DFT results

harmonic transition-state theory on r2SCAN+rVV10//rev-vdW-DF2 predicts that the reaction Rh(acac)(CO)2* → Rh(CO)2* + acac* on Rh(111) precovered with 10.2 Si per nm² (1.57 nm² cell, acac: acetylacetonate) (remark: the same calculation in rev-vdW-DF2 missed its lab check on clean surfaces' barriers; the slab's lower magnetic state isn't used; may be too fast, as any rise to the separated fragments isn't counted) has a log10 of the rate constant of the forward reaction in s⁻¹ at 200 °C of 9.5, a log10 of the rate constant of the forward reaction in s⁻¹ at 300 °C of 10.2, a log10 of the rate constant of the forward reaction in s⁻¹ at 400 °C of 10.7 and a log10 of the reaction probability per incident gas molecule at 300 °C of 0.0.
harmonic transition-state theory on RPBE//rev-vdW-DF2 predicts that the bond scission of adsorbed CH3C(C)C(CH2)O that gives CH3C(C)C(CH)O* and H* on ruthenium (0001) has a log10 of the rate constant of the forward reaction in s⁻¹ at 200 °C of 6.6, a log10 of the rate constant of the forward reaction in s⁻¹ at 300 °C of 7.8, a log10 of the rate constant of the forward reaction in s⁻¹ at 400 °C of 8.6 and a log10 of the reverse rate constant in s⁻¹ at 300 °C, per site at unit coverages of 4.5.
harmonic transition-state theory on r2SCAN+rVV10//rev-vdW-DF2 gives the bond scission of adsorbed CH3CH2CH2 that gives CH3CHCH2* and H* on molybdenum (111) (remark: the same calculation in rev-vdW-DF2 missed its lab check on barriers) a log10 of the rate constant of the forward reaction in s⁻¹ at 200 °C of 9.2, a log10 of the rate constant of the forward reaction in s⁻¹ at 300 °C of 9.9, a log10 of the rate constant of the forward reaction in s⁻¹ at 400 °C of 10.3 and a log10 of the reverse rate constant in s⁻¹ at 300 °C, per site at unit coverages of 5.2.